Calculated properties

ζ-Fe2N-type CW₂, isolated Nb impurity by DFT (PBEsol) -> solution enthalpy ΔH_sol of niobium -0.98 eV, E_sol(Nb) at the solubility limit -0.11 eV, change in supercell volume due to one Nb atom 1.6 Å^3
orthorhombic AlCHf₃ (Cmcm), isolated Nb impurity by r2SCAN meta-GGA -> solution enthalpy ΔH_sol of niobium 0.11 eV, E_sol(Nb) at the solubility limit 0.28 eV, change in supercell volume due to one Nb atom -4.0 Å^3